Simulation summary

At the DFT (LDA) level, Rb₂MgSiO₄ (I4̄) shows a formation energy of -2.72 eV per atom.

According to DFT (r2SCAN), Mo2Os7C (P-6m2) has a formation energy of 0.02 eV per atom.

At the DFT (r2SCAN) level, Rb2Be2Si2O7 (Pnn2) shows a formation energy of -2.81 eV per atom.

At the DFT (r2SCAN) level, CaScO2 (I41/amd) shows a formation energy of -3.10 eV per atom.

At the DFT (r2SCAN) level, BaAuGe (P2₁3) shows a formation energy of -0.73 eV per atom.

At the r2SCAN+rVV10 level, Pt₃In₅Bi (P3m1) shows a formation energy of -0.51 eV per atom.

According to r2SCAN+rVV10, AgAuBr₄ (I4/mcm) has a formation energy of -0.23 eV per atom.

At the r2SCAN+U+rVV10 level, W₂O₅Cl₂ (Cmm2) shows a formation energy of -1.86 eV per atom.

At the r2SCAN+rVV10 level, Y₂GeCl₂ (P3̄m1) shows a formation energy of -1.96 eV per atom.

At the r2SCAN+rVV10 level, Rb2SnBi2 (Ibam) shows a formation energy of -0.38 eV per atom.

According to DFT (r2SCAN), NaPdSb (F4̄3m) has a formation energy of -0.36 eV per atom.

At the hybrid DFT (HSE06) level, Hg2Ge2O5 (C2/m) shows a formation energy of -1.15 eV per atom.

According to DFT (r2SCAN), LiAuAl₂Te₄ (I4̄) has a formation energy of -0.60 eV per atom.

According to DFT (r2SCAN), Sr₂Ca₆P (Fm3̄m) has a formation energy of -0.31 eV per atom.

According to DFT-PBE, YRu₂B₂C (I4/mmm) has a formation energy of -0.31 eV per atom.

At the r2SCAN+rVV10 level, CdInTe2 (I-42m) shows a formation energy of -0.32 eV per atom.